DFT results

Within HSE06-D3(BJ)//r2SCAN+rVV10, the ligand transfer F* + Ga(CH3)3 → CH3* + GaF(CH3)2, which hands CH3 to a top Si atom (originally bonded to 3 O and 1 F) on non-crystalline SiO$_2$ with 4.1 F atoms per square nanometre (1.45 nm² supercell) (remark: not checked against measurements; one patch of a glass that a learned potential made; the surface is metastable, as it has a lower form) is found to have an adsorption energy before reaction (negative if bound) of -0.65 eV, a reaction energy (from the separated reactants to the separated products) of 0.04 eV, a reaction energy (from the separated reactants to the adsorbed products, before desorption) of -0.52 eV and a desorption energy of the gaseous product of 0.56 eV.